Simulation summary

Cd2OS [Cmc21], holes in the valence band; HSE06+SOC; thermopower at 900 K for a doping level of 1e+18 cm⁻³ 703 μV/K; thermopower at 900 K for a doping level of 1e+19 cm⁻³ 539 μV/K; thermopower at 900 K for a doping level of 1e+20 cm⁻³ 342 μV/K; thermopower at 900 K for a doping level of 1e+21 cm⁻³ 145 μV/K
Ba4B2ON4 [Cmce], holes in the valence band; r2SCAN+SOC; thermopower at 900 K for a doping level of 1e+18 cm⁻³ 763 μV/K; thermopower at 900 K for a doping level of 1e+19 cm⁻³ 565 μV/K; thermopower at 900 K for a doping level of 1e+20 cm⁻³ 367 μV/K; thermopower at 900 K for a doping level of 1e+21 cm⁻³ 173 μV/K
Cd2ZnSe2S [Cmc21], holes in the valence band; HSE06+SOC; thermopower at 900 K for a doping level of 1e+18 cm⁻³ 669 μV/K; thermopower at 900 K for a doping level of 1e+19 cm⁻³ 472 μV/K; thermopower at 900 K for a doping level of 1e+20 cm⁻³ 281 μV/K; thermopower at 900 K for a doping level of 1e+21 cm⁻³ 122 μV/K
Cu2InAlSe4 [I-4], holes in the valence band; HSE06+SOC; thermopower at 900 K for a doping level of 1e+18 cm⁻³ 729 μV/K; thermopower at 900 K for a doping level of 1e+19 cm⁻³ 531 μV/K; thermopower at 900 K for a doping level of 1e+20 cm⁻³ 336 μV/K; thermopower at 900 K for a doping level of 1e+21 cm⁻³ 162 μV/K
C14H6AgN7O3 [Cm], holes; r2SCAN+SOC; thermopower at 900 K for a doping level of 1e+18 cm⁻³ 722 μV/K; thermopower at 900 K for a doping level of 1e+19 cm⁻³ 527 μV/K; thermopower at 900 K for a doping level of 1e+20 cm⁻³ 327 μV/K; thermopower at 900 K for a doping level of 1e+21 cm⁻³ 113 μV/K
SrPd3O4 [Pm-3n], electron carriers; r2SCAN+SOC (remark: The undoped crystal's own electrons and holes change the coefficient by 10 μV/K or more up to 10²⁰ per cm³ at 300 K, up to 10²¹ at 600 K and up to 10²¹ at 900 K, and the second set's often at heavier doping and lower temperature too. Those values, of which some even have their sign reversed, hang on the overlap, and on giving electrons and holes the same relaxation time. r2SCAN can close a real gap); thermopower at 900 K for a doping level of 1e+18 cm⁻³ 23 μV/K; thermopower at 900 K for a doping level of 1e+19 cm⁻³ 23 μV/K; thermopower at 900 K for a doping level of 1e+20 cm⁻³ 15 μV/K; thermopower at 900 K for a doping level of 1e+21 cm⁻³ -41 μV/K
Bi3InO7 [C2221], holes in the valence band; HSE06+SOC; thermopower at 900 K for a doping level of 1e+18 cm⁻³ -38 μV/K; thermopower at 900 K for a doping level of 1e+19 cm⁻³ -25 μV/K; thermopower at 900 K for a doping level of 1e+20 cm⁻³ 99 μV/K; thermopower at 900 K for a doping level of 1e+21 cm⁻³ 198 μV/K
InGaO3 [R-3], holes; HSE06+SOC; thermopower at 900 K for a doping level of 1e+18 cm⁻³ 894 μV/K; thermopower at 900 K for a doping level of 1e+19 cm⁻³ 696 μV/K; thermopower at 900 K for a doping level of 1e+20 cm⁻³ 497 μV/K; thermopower at 900 K for a doping level of 1e+21 cm⁻³ 301 μV/K
Bi2MgS4 [C2/m], holes in the valence band; r2SCAN+SOC; thermopower at 900 K for a doping level of 1e+18 cm⁻³ 722 μV/K; thermopower at 900 K for a doping level of 1e+19 cm⁻³ 529 μV/K; thermopower at 900 K for a doping level of 1e+20 cm⁻³ 333 μV/K; thermopower at 900 K for a doping level of 1e+21 cm⁻³ 153 μV/K
caesium bismuthide (Cs3Bi) [Fm-3m], holes in the valence band; r2SCAN+SOC (remark: The undoped crystal's own electrons and holes change the coefficient by 10 μV/K or more up to 10¹⁸ per cm³ at 600 K and up to 10¹⁹ at 900 K, and the second set's often at heavier doping and lower temperature too. Those values, of which some even have their sign reversed, hang on the gap, and on giving electrons and holes the same relaxation time. r2SCAN usually makes a gap too narrow. HSE06 gives these bands a gap of 0.54 eV); thermopower at 900 K for a doping level of 1e+18 cm⁻³ -131 μV/K; thermopower at 900 K for a doping level of 1e+19 cm⁻³ 406 μV/K; thermopower at 900 K for a doping level of 1e+20 cm⁻³ 302 μV/K; thermopower at 900 K for a doping level of 1e+21 cm⁻³ 121 μV/K
La4N2Se3 [C2/c], holes in the valence band; HSE06+SOC; thermopower at 900 K for a doping level of 1e+18 cm⁻³ 776 μV/K; thermopower at 900 K for a doping level of 1e+19 cm⁻³ 578 μV/K; thermopower at 900 K for a doping level of 1e+20 cm⁻³ 380 μV/K; thermopower at 900 K for a doping level of 1e+21 cm⁻³ 185 μV/K
okayamalite (Ca2SiB2O7), holes in the valence band; HSE06+SOC (remark: The holes are so heavy that they may hop rather than move in bands, which the calculation assumes); thermopower at 900 K for a doping level of 1e+18 cm⁻³ 896 μV/K; thermopower at 900 K for a doping level of 1e+19 cm⁻³ 698 μV/K; thermopower at 900 K for a doping level of 1e+20 cm⁻³ 499 μV/K; thermopower at 900 K for a doping level of 1e+21 cm⁻³ 301 μV/K
Mg2ZnP2 [P3m1], electron carriers; r2SCAN+SOC; thermopower at 900 K for a doping level of 1e+18 cm⁻³ -653 μV/K; thermopower at 900 K for a doping level of 1e+19 cm⁻³ -456 μV/K; thermopower at 900 K for a doping level of 1e+20 cm⁻³ -265 μV/K; thermopower at 900 K for a doping level of 1e+21 cm⁻³ -112 μV/K
LiReO2F4 [P-421m], electron carriers; HSE06+SOC (remark: The electrons are so heavy that they may hop rather than move in bands, which the calculation assumes); thermopower at 900 K for a doping level of 1e+18 cm⁻³ -875 μV/K; thermopower at 900 K for a doping level of 1e+19 cm⁻³ -676 μV/K; thermopower at 900 K for a doping level of 1e+20 cm⁻³ -478 μV/K; thermopower at 900 K for a doping level of 1e+21 cm⁻³ -277 μV/K
Ag2CdSnSeS3 [Cm], electrons; r2SCAN+SOC (remark: The undoped crystal's own electrons and holes change the coefficient by 10 μV/K or more up to 10¹⁸ per cm³ at 900 K, and the second set's often at heavier doping and lower temperature too. Those values hang on the gap, and on giving electrons and holes the same relaxation time. r2SCAN usually makes a gap too narrow. HSE06 gives these bands a gap of 1.14 eV); thermopower at 900 K for a doping level of 1e+18 cm⁻³ -234 μV/K; thermopower at 900 K for a doping level of 1e+19 cm⁻³ -193 μV/K; thermopower at 900 K for a doping level of 1e+20 cm⁻³ -78 μV/K
monoclinic silicon diphosphate, holes in the valence band; r2SCAN+SOC (remark: The holes are so heavy that they may hop rather than move in bands, which the calculation assumes); thermopower at 900 K for a doping level of 1e+18 cm⁻³ 843 μV/K; thermopower at 900 K for a doping level of 1e+19 cm⁻³ 645 μV/K; thermopower at 900 K for a doping level of 1e+20 cm⁻³ 446 μV/K; thermopower at 900 K for a doping level of 1e+21 cm⁻³ 249 μV/K